DFT results

Q: What does HSE06 give for a V_O + NH complex near the a-La₂O₃/a-SiO₂ interface (0.5 Å into the amorphous La2O3 from interface 1) (remark: one site in one model; the glass itself may hold the carrier; the passivant doesn't stay bonded at the defect; a lower electronic state wasn't relaxed; includes a wider rearrangement of the stack; involves a charge at which the stack's own anions bond to each other; an unsure charge correction; its depth differs with its charge; this method missed its lab check)?
A: The thermodynamic charge-state transition energy (+6/+5) measured from the valence band top of amorphous La₂O₃ is 0.57 eV.